Compound & Space group & System & Functional & Remark & Result \\
\hline
Ga$_3$NPAs & Cm & - & r2SCAN & - & a 12.23 Å; length of lattice vector b 3.683 Å; c-axis lattice parameter 5.158 Å; crystallographic density D$_x$ 5.184 g/cm^3; average distance from each atom to its closest neighbor 2.117 Å; mean nearest-neighbour distance of Ga 2.007 Å \\
Ga$_2$CuAgS$_2$Te$_2$ & C2 & at the lattice parameters of AgCuIn$_2$S$_2$Te$_2$ & r2SCAN & - & calculated energy band gap 0.30 eV \\
Al$_3$AgTi$_2$ & Cmmm & biaxial ε$_∥$ = +1.5%, (010) plane & PET-OMat-S (machine-learned potential) & without LO-TO splitting & top zone-centre optical mode 315 cm-1 \\
AgFrS & Cmcm & - & r2SCAN & - & cell volume per atom 35.6 Å³/atom \\
PdNO$_2$F$_6$ & Cmmm & at 1.5 GPa & r2SCAN+D3(BJ) & without LO-TO splitting & top zone-centre optical mode 2448 cm-1 \\
Sc$_4$CSe$_3$ & Cmmm & - & HSE06 & - & cell volume per atom 18.3 Å³/atom \\
SnGaHf$_4$N$_2$ & P$\bar{6}$m2 & - & r2SCAN & - & 300 K lattice-scattering resistivity in the basal plane 19.45 uOhm cm; phonon contribution to the c-axis resistivity at 300 K 49.84 uOhm cm; dimensionless electron–phonon coupling λ$_{el}$-ph 0.491; electron mean free path at 300 K 5.974 nm \\
GaIr$_3$V$_2$ & P4/mmm & - & HSE06 & - & cell volume per atom 13.6 Å³/atom \\